Calculated properties

Within the RPA on the volume (on r2SCAN's orbitals), half-Heusler FeNbSb is found to have a RPA equilibrium volume of 17.45 Å3/atom.
AgAsO2 [P21] was studied in HSE06, where its calculated smallest direct gap equals 3.83 eV.
SnGe2O6 [P42/mnm] was studied in r2SCAN, where its K0 equals 234 GPa.
Within PBEsol+DMFT at 600 K with a fixed double counting, paramagnetic, Mn2Ni [Pnma] is found to have a gap in the paramagnetic DMFT spectral function of 0.0 eV, a largest instantaneous local magnetic moment along one axis from DMFT of 3.68 Bohr magnetons and a largest long-lived local moment along one axis in paramagnetic DMFT of 3.52 Bohr magnetons.